[DFT (PBEsol)] WMoO4 in Cmmm, -2.25% uniaxial strain along [001]: mean atomic volume = 11 A^3/atom
[HSE06 hybrid DFT] ZrK2ClI3Br2 in Cm (remark: doubtful: this method may have relaxed the cell to another structure than the given one): mean atomic volume = 40 A^3/atom
[HSE06 hybrid DFT] FeW3 in Fm-3m (remark: not the ground state): mean atomic volume = 15 A^3/atom
[SevenNet-l3i5 (machine-learned potential)] Zn2PtAg in P4/mmm: mean atomic volume = 15 A^3/atom
[PET-OMat-S (machine-learned potential)] Cu4AuHf in F-43m, P = 8 GPa: mean atomic volume = 13 A^3/atom
[r2SCAN meta-GGA] Al2CdBaSi in Imm2: mean atomic volume = 24 A^3/atom
[PET-OMat-S (machine-learned potential)] BiGaS2 in P2/c: mean atomic volume = 23 A^3/atom
[r2SCAN meta-GGA] In2AgLiS4 in I-4: mean atomic volume = 24 A^3/atom
[MACE-MPA-0 (machine-learned potential)] Ta2GeC in P63/mmc: mean atomic volume = 14 A^3/atom
[BEEF-vdW] SnRb2F2Cl4 in C2/m: mean atomic volume = 29 A^3/atom
[r2SCAN meta-GGA] SrPb2Bi in P4/mmm, -1.6% biaxial strain in the (110) plane: mean atomic volume = 31 A^3/atom
[BEEF-vdW] SnTaSSe3 in P3m1: mean atomic volume = 26 A^3/atom